Computed values

With DFT-PBE, we obtain for a (110) surface slab of intermetallic MgAg2La (~10 Å thick, indexed on the ordered crystal's axes, outermost La replaced by Pb) an electronic DOS in a window of about ±0.2 eV centered on the Fermi energy of 0.322 states/eV per atom. With DFT-PBEsol, we obtain for a (0001) surface slab of intermetallic ScCd3 (approximately 10 Å thick) (remark: doubtful) an electronic DOS in a window of about ±0.2 eV centered on the Fermi energy of 0.662 states/eV per atom. With WC, we obtain for a (010)-oriented Ni2GeSi surface (P21/m, no. 11) (5.1 Å thick film) an electronic DOS in a window of about ±0.2 eV centered on the Fermi energy of 0.545 states/eV per atom. Calculations on a (101)-oriented intermetallic NiRu surface (P4/mmm, no. 123) (4.2 Å thick film) with AM05 yield an electronic DOS in a window of about ±0.2 eV centered on the Fermi energy of 1.481 states/eV per atom. Calculations on a (101)-oriented intermetallic AlIn surface (P4/mmm, no. 123) (10.3 Å thick film) with DFT (LDA) yield an electronic DOS in a window of about ±0.2 eV centered on the Fermi energy of 0.477 states/eV per atom. With DFT-PBE, we obtain for the (110) surface of TiMoGe2Si2 (F222) (4.2 Å film) an electronic DOS in a window of about ±0.2 eV centered on the Fermi energy of 0.546 states/eV per atom. With DFT-PBEsol, we obtain for the (001) surface of WTiIr2O8 (tungsten titanium iridium oxide) (Immm, no. 71) (9.8 Å thick film) an electronic DOS in a window of about ±0.2 eV centered on the Fermi energy of 0.323 states/eV per atom. Calculations on the (100) surface of IrNiGe2 (iridium nickel germanide) (Pmn21, no. 31) (7.3 Å thick film) with DFT (LDA) yield an electronic DOS in a window of about ±0.2 eV centered on the Fermi energy of 0.624 states/eV per atom. With r²SCAN+D3(BJ)-ATM, we obtain for a sheet of NbMoSe4 (Pmma) (1 layer) an electronic DOS in a window of about ±0.2 eV centered on the Fermi energy of 0.543 states/eV per atom. Calculations on intermetallic AgRu (P-6m2, no. 187) with DFT-r2SCAN yield an electronic DOS in a window of about ±0.2 eV centered on the Fermi energy of 1.315 states/eV per atom and an average Fermi velocity of 3.563 10⁵ m/s. With DFT-PBE, we obtain for a (11-20)-oriented Ta2AsP surface (P-6m2, no. 187) (5.0 Å thick film) an electronic DOS in a window of about ±0.2 eV centered on the Fermi energy of 0.559 states/eV per atom. Calculations on the (100) surface of Hf3Zr2TiN6 (hafnium zirconium titanium nitride) (C2/m, no. 12) (14.2 Å thick film) with DFT-r2SCAN yield an electronic DOS in a window of about ±0.2 eV centered on the Fermi energy of 0.440 states/eV per atom. Calculations on a (10-10)-oriented intermetallic NbMo2 surface (P-3m1, no. 164) (10.5 Å thick film) with AM05 (remark: doubtful: the cells may differ in a second way, such as a distortion that only some of them made, so their differences needn't come from the stated change) yield an electronic DOS in a window of about ±0.2 eV centered on the Fermi energy of 1.053 states/eV per atom. With DFT-PBEsol, we obtain for a (110)-oriented intermetallic CaLaCd2 surface (Fm-3m, no. 225) (8.1 Å thick film) an electronic DOS in a window of about ±0.2 eV centered on the Fermi energy of 1.003 states/eV per atom. Calculations on ZnSiP2 (P3m1, no. 156) with DFT-PBE yield an electronic DOS in a window of about ±0.2 eV centered on the Fermi energy of 0.221 states/eV per atom and an average Fermi velocity of 3.659 10⁵ m/s. Calculations on a (0001)-oriented intermetallic ReRu3 surface (P63/mmc, no. 194) (8.6 Å thick film) with optB88-vdW yield an electronic DOS in a window of about ±0.2 eV centered on the Fermi energy of 1.188 states/eV per atom. Calculations on the (101) surface of LaRu2P2 (I4/mmm) (11.3 Å film) with r²SCAN+rVV10 yield an electronic DOS in a window of about ±0.2 eV centered on the Fermi energy of 0.677 states/eV per atom. Calculations on ε-InAu3 with DFT (LDA) yield an electronic DOS in a window of about ±0.2 eV centered on the Fermi energy of 0.308 states/eV per atom. Calculations on a (11-20)-oriented WC-type NbN surface (7.3 Å thick film) with DFT-PBE yield an electronic DOS in a window of about ±0.2 eV centered on the Fermi energy of 0.535 states/eV per atom. Calculations on a (010) surface slab of TiPtSi2 (titanium platinum silicide) (~9 Å thick, indexed on the ordered crystal's axes, outermost Si replaced by Ge) with DFT-PBEsol yield an electronic DOS in a window of about ±0.2 eV centered on the Fermi energy of 0.622 states/eV per atom. Calculations on the (100) surface of CrB-type CaSi (Cmcm) (13.5 Å film) with rVV10 yield an electronic DOS in a window of about ±0.2 eV centered on the Fermi energy of 0.505 states/eV per atom. Calculations on SrPd2BiP (strontium palladium bismuth phosphide) (I4mm, no. 107) with DFT-r2SCAN yield an electronic DOS in a window of about ±0.2 eV centered on the Fermi energy of 0.423 states/eV per atom. Calculations on a (010) film of WMoSi4 (about 8 Å thick ({001} on the underlying tetragonal axes)) with DFT-PBE (remark: doubtful) yield an electronic DOS in a window of about ±0.2 eV centered on the Fermi energy of 0.497 states/eV per atom. With DFT-PBE, we obtain for a 2D sheet of 2H-TaS2 (3 layers thick) an electronic DOS in a window of about ±0.2 eV centered on the Fermi energy of 0.743 states/eV per atom.